According to HSE06, N_C-Vac_C in cubic diamond (carbon) (charge 0, spin 1/2, about Cs symmetry, nucleus: C with 4 C at 1.54 to 1.57 Å, 4.4 Å from the atom with the most spin, mean of 2 alike) (remark: may be spin-contaminated) has a principal ¹³C hyperfine value (smallest in size) of -21.4 MHz, a principal ¹³C hyperfine value (middle in size) of -21.7 MHz, a principal ¹³C hyperfine value (largest in size) of -33.2 MHz and a core-polarization part of the isotropic ¹³C hyperfine coupling of 3.92 MHz.
At the HSE06 level, the Rh_Si defect in 4H-carborundum (P6₃mc) (4H polytype, charge -2, spin 3/2, on the hexagonal site of Si, about C3v symmetry, nucleus: C with 4 Si at 1.86 to 1.91 Å, 4.77 Å from the atom with the most spin, mean of 9 alike) shows a principal ¹³C hyperfine value (smallest in size) of 5.14 MHz, a principal ¹³C hyperfine value (middle in size) of 5.16 MHz, a principal ¹³C hyperfine value (largest in size) of 7.30 MHz and a core-polarization part of the isotropic ¹³C hyperfine coupling of -0.55 MHz.